Simulation summary

| Compound | Space group | Functional | Remark | V/N [A^3/atom] |
|---|---|---|---|---|
| tetragonal F$_2$Fe$_2$OPb$_2$S$_2$ | I4/mmm, No. 139 | PET-OMat-S (machine-learned potential) | - | 17.3 |
| monoclinic Co$_6$In$_4$MnV | C2/m, No. 12 | GAM | doubtful | 14.7 |